{"compound": "gaseous Hf(MeCp)⁺", "system": "singlet, cation of: (methylcyclopentadienyl)hafnium", "method": "ωB97M-V//ωB97X-D3(BJ)", "remark": "a ground state's spin is unsure; spin-contaminated", "electronic energy of the triplet relative to the singlet [eV]": 0.15}
{"compound": "gaseous ReO2Cl", "system": "name: chlorodioxorhenium", "method": "PBE0-D3(BJ)//ωB97X-D3(BJ)", "electronic energy of the triplet relative to the singlet [eV]": 0.28}
{"compound": "gaseous Hf(OEt)⁺", "system": "singlet, cation of: ethoxohafnium", "method": "PBE0-D3(BJ)//ωB97X-D3(BJ)", "electronic energy of the triplet relative to the singlet [eV]": 0.34}
{"compound": "gaseous RhMe2⁻", "system": "singlet, anion of: dimethylrhodium", "method": "r2SCAN-D4//ωB97X-D3(BJ)", "electronic energy of the triplet relative to the singlet [eV]": 0.62}
{"compound": "gaseous Mo(OMe)4", "system": "name: tetramethoxomolybdenum", "method": "ωB97M-V//ωB97X-D3(BJ)", "remark": "a ground state's spin is unsure", "electronic energy of the triplet relative to the singlet [eV]": 0.03}
{"compound": "gaseous La(OH)2⁻", "system": "singlet, anion of: dihydroxolanthanum", "method": "PBE0-D3(BJ)//ωB97X-D3(BJ)", "electronic energy of the triplet relative to the singlet [eV]": 0.33}
{"compound": "gaseous MoCl5(SMe2)⁺", "system": "singlet, cation of: pentachloro(dimethyl sulfide)molybdenum", "method": "ωB97M-V//ωB97X-D3(BJ)", "remark": "a ground state's spin is unsure", "electronic energy of the triplet relative to the singlet [eV]": -0.01}
{"compound": "gaseous IrOCl", "system": "name: chlorooxoiridium", "method": "r2SCAN-D4//ωB97X-D3(BJ)", "electronic energy of the triplet relative to the singlet [eV]": 0.43}
{"compound": "gaseous OsOF4", "system": "name: tetrafluorooxoosmium", "method": "ωB97M-V//ωB97X-D3(BJ)", "electronic energy of the triplet relative to the singlet [eV]": 0.53}
{"compound": "gaseous SOF⁻", "system": "singlet, anion of: fluorooxosulfur", "method": "r2SCAN-D4//ωB97X-D3(BJ)", "electronic energy of the triplet relative to the singlet [eV]": 0.26}
{"compound": "gaseous ReS3⁺", "system": "singlet, cation of: rhenium trisulfide", "method": "PBE0-D3(BJ)//ωB97X-D3(BJ)", "electronic energy of the triplet relative to the singlet [eV]": 0.13}
{"compound": "gaseous Mn(CO)5⁺", "system": "singlet, cation of: pentacarbonylmanganese", "method": "r2SCAN-D4//ωB97X-D3(BJ)", "electronic energy of the triplet relative to the singlet [eV]": 0.67}
{"compound": "gaseous ZrOF⁻", "system": "singlet, anion of: fluorooxozirconium", "method": "ωB97M-V//ωB97X-D3(BJ)", "electronic energy of the triplet relative to the singlet [eV]": 0.56}
{"compound": "gaseous ZrCp(NMe2)2⁻", "system": "singlet, anion of: (cyclopentadienyl)bis(dimethylamido)zirconium", "method": "r2SCAN-D4//ωB97X-D3(BJ)", "remark": "a ground state's spin is unsure; more diffuse functions might bind the anion more; the ion is at best metastable", "electronic energy of the triplet relative to the singlet [eV]": 0.01}
{"compound": "gaseous RuH3⁻", "system": "singlet, anion of: ruthenium trihydride", "method": "r2SCAN-D4//ωB97X-D3(BJ)", "remark": "a ground state's spin is unsure", "electronic energy of the triplet relative to the singlet [eV]": 0.13, "electronic energy of the quintet relative to the singlet [eV]": 0.53}
{"compound": "gaseous Ta(NtBu)F", "system": "name: (tert-butylimido)fluorotantalum", "method": "PBE0-D3(BJ)//ωB97X-D3(BJ)", "electronic energy of the triplet relative to the singlet [eV]": 0.21}